Calculated properties

TiPd3In in #123, (110) facet
functional: DFT (r2SCAN)
remark: on (110), with the saddle 1.03 eV below the gas
barrier to splitting gaseous H2O in r2SCAN: 0.00 eV

ZnIn2Te4 in #82
functional: r2SCAN+rVV10, with faces that a learned potential relaxed and DFT didn't
formation energy of a 5 nm particle, from slabs that a learned potential relaxed and DFT didn't: -0.327 eV per atom

spessartine (Mn3Al2Si3O12)
functional: r2SCAN+U
calculated band gap: 4.39 eV

Cd2Sn2SbAs3 in #5
functional: r2SCAN+rVV10
formation energy: -0.14 eV per atom

BaW2TeO9 in P21
functional: DFT (r2SCAN)
shear modulus: 35 GPa
Young's modulus: 90 GPa

Cu8Sn in I4/mmm
functional: r2SCAN+rVV10
elongation of the equilibrium shape: 1.04
flatness of the equilibrium shape: 1
share of the equilibrium shape on its main form of face: 44 %
mean surface energy of the equilibrium shape: 1.57 J/m²
formation energy of a 5 nm particle: 0.183 eV per atom
sphericity of the equilibrium shape: 0.95

Rb3(CO3)F in #167
functional: DFT (r2SCAN)
magnetic moment: 0.00 μB per atom

Ba2GaN in #63, (151) facet
functional: DFT (r2SCAN)
surface energy: 0.16 J/m²

Rb2CdO2 in Pbcn
functional: DD-RSH-CAM with spin-orbit coupling
calculated band gap: 4.25 eV

eta-Hf3N2, (0001) facet, slab: large
functional: RPBE
adsorption energy of H by RPBE: -1.192 eV

Hf2GaGe in P21/m, neutral Hf vacancy, Hf-rich
functional: DFT (r2SCAN)
formation energy: 3.06 eV

MgHf3N4 in #221
functional: DFT (PBEsol)
bulk modulus: 259 GPa